ScMnCl5 (space group C2/c, monoclinic), moments alternating up-down-up-down by LDA+U (remark: doubtful: it relaxed to a cell whose proportions differ from the given one's by over 8%) → theoretical band gap Eg 3.15 eV
IrCo3Ag (space group R3m, rhombohedral) by PBEsol+DMFT → largest persistent d-electron local moment in the paramagnet 1.250 Bohr magnetons, instantaneous d-shell moment (maximum over sites) 1.768 Bohr magnetons, effective mass enhancement 2.871
Ti2Mo2AgCu3 (space group P4mm, tetragonal) by PET-OMat-S (machine-learned potential) → V/N 14.9 Å^3/atom
CaGa2GeO6 (space group R-3, rhombohedral) by GGA-PBEsol (remark: doubtful) → harmonic mean of the directional hole effective masses 1.646 m₀
RuCuCo2Al4 (space group I4/mmm, tetragonal) by PET-OMat-S (machine-learned potential) → second-order elastic constant C44 122.1 GPa, Voigt-Reuss-Hill Poisson ratio ν_VRH 0.273, longitudinal wave velocity of the polycrystalline aggregate 6.601 km/s, transverse wave speed cT in a polycrystalline solid 3.689 km/s, θD from elastic constants 526.9 K
FePtPd3Cu3 (space group Pmm2, orthorhombic) by SevenNet-0 (machine-learned potential) → compression modulus 155 GPa
Ni3CoInBi (space group P-6m2, hexagonal) by r²SCAN → heat of formation 0.26 eV/atom
CuAlW2O8 (space group P-3m1, trigonal) by r²SCAN → median photon energy of the optical transitions 7.738 eV
Ni4Cd3Al (space group I4/mmm, tetragonal), keeping the Pd4Cd3Al lattice by WC → near-Fermi-level density of states (DOS, window half-width ≈ 0.2 eV) 0.618 states/eV per atom
GeSnSTe (space group P4/mmm, tetragonal), at 4 gigapascals by LDA → V/N 23.6 Å^3/atom
AgMnS2 (space group P63/mmc, hexagonal) by MACE-MPA-0 (machine-learned potential) (remark: without LO-TO splitting) → top zone-centre optical mode 329 1/cm
BaAg2Ga3 (space group P6/mmm, hexagonal) by GGA-PBEsol → V/N 20.8 Å^3/atom